First-principles data

Crystal & Space group & Case & expt. & Functional & Remark & Result \\
\hline
PdAlF6 & C2/m & - & - & rVV10 & - & near-Fermi-level density of states (DOS, window half-width ≈ 0.2 eV) 0.700 states/eV per atom; modulus of rigidity (Hill average) 26.46 GPa; isotropic Young's modulus in the Voigt–Reuss–Hill (VRH) scheme 67.30 GPa; Poisson's ratio (Voigt–Reuss–Hill average) 0.272 \\
ZnRhHf4 & P4/mmm & ε_biax = +2% in the (001) plane & - & TM & - & near-Fermi-level density of states (DOS, window half-width ≈ 0.2 eV) 0.621 states/eV per atom; E_strain 8.728 meV atom⁻¹; mean biaxial stress (tension positive) 3.929 GPa \\
full-Heusler GaMnCo2 & - & +2% biaxial (111) strain at constant perpendicular cell length & unstrained GaMnCo2 (L21, Fm-3m): ordered moment 3 μB (for Mn) & DFT-PBEsol & - & near-Fermi-level density of states (DOS, window half-width ≈ 0.2 eV) 0.614 states/eV per atom; ⟨vF⟩ 1.860 10⁵ m/s; spin polarization near the Fermi level 67.55 %; largest local spin magnetic moment μ_spin 2.711 μ_B; E_strain 14.41 meV atom⁻¹; mean biaxial stress (tension positive) 9.719 GPa \\
GaGeSb2 & R-3m & - & - & optB88-vdW & - & near-Fermi-level density of states (DOS, window half-width ≈ 0.2 eV) 0.540 states/eV per atom; ⟨vF⟩ 10.65 10⁵ m/s \\
Zn2La3Ge & Cmmm & - & - & DFT-r2SCAN & - & near-Fermi-level density of states (DOS, window half-width ≈ 0.2 eV) 0.775 states/eV per atom; Drude plasma energy ħω_p averaged over directions 2.750 eV; orientationally averaged ρλ figure of merit 21.91 10⁻¹⁶ Ω m² \\
Sb3AlN3P & P3m1 & - & - & DFT (LDA) & - & near-Fermi-level density of states (DOS, window half-width ≈ 0.2 eV) 0.144 states/eV per atom \\
GaPt2CaSr & Imm2 & ε_biax = -1% in the (010) plane & - & DFT-HSE06 & - & near-Fermi-level density of states (DOS, window half-width ≈ 0.2 eV) 0.284 states/eV per atom; E_strain 2.149 meV atom⁻¹; mean biaxial stress (tension positive) -1.508 GPa \\
InB3P2Sb2 & P3m1 & - & - & WC & - & near-Fermi-level density of states (DOS, window half-width ≈ 0.2 eV) 0.138 states/eV per atom \\
Lu5In & P4/mmm & on the lattice of Y5In & - & PBEsol+SOC & - & near-Fermi-level density of states (DOS, window half-width ≈ 0.2 eV) 1.291 states/eV per atom \\
V2TiSiC4 & P3m1 & - & - & DFT-r2SCAN & - & near-Fermi-level density of states (DOS, window half-width ≈ 0.2 eV) 0.337 states/eV per atom \\
NiAs-type SnIr & - & - & - & DFT-r2SCAN & - & near-Fermi-level density of states (DOS, window half-width ≈ 0.2 eV) 0.371 states/eV per atom; ⟨vF⟩ 8.431 10⁵ m/s; modulus of rigidity (Hill average) 62.19 GPa; isotropic Young's modulus in the Voigt–Reuss–Hill (VRH) scheme 166.6 GPa; c11 212.5 GPa; c12 146.0 GPa \\
SnPtRh2 & P4/mmm & - & - & DFT (LDA) & - & near-Fermi-level density of states (DOS, window half-width ≈ 0.2 eV) 0.819 states/eV per atom; ⟨vF⟩ 3.547 10⁵ m/s \\
TiHf2Sb & P4/mmm & - & - & DFT-r2SCAN & - & near-Fermi-level density of states (DOS, window half-width ≈ 0.2 eV) 0.736 states/eV per atom; ⟨vF⟩ 3.276 10⁵ m/s; spin polarization near the Fermi level 1.48 %; largest local spin magnetic moment μ_spin 1.111 μ_B; Drude plasma energy ħω_p averaged over directions 3.550 eV; ab-plane unscreened plasma frequency 3.065 eV \\
Ge2C & I41/amd & - & - & DFT-HSE06 & - & near-Fermi-level density of states (DOS, window half-width ≈ 0.2 eV) 0.048 states/eV per atom \\
Ag2AsS3 & Imm2 & - & - & DFT-HSE06 & doubtful: it relaxed to a cell whose proportions differ from the given one's by over 8% & near-Fermi-level density of states (DOS, window half-width ≈ 0.2 eV) 0.073 states/eV per atom; modulus of rigidity (Hill average) 16.33 GPa; isotropic Young's modulus in the Voigt–Reuss–Hill (VRH) scheme 44.12 GPa; Poisson's ratio (Voigt–Reuss–Hill average) 0.351; longitudinal wave speed cL in a polycrystal 3.915 km/s; transverse sound velocity vt of the polycrystalline aggregate 1.876 km/s \\
RuV2NbN4 & P3m1 & - & - & DFT-r2SCAN & - & near-Fermi-level density of states (DOS, window half-width ≈ 0.2 eV) 0.552 states/eV per atom \\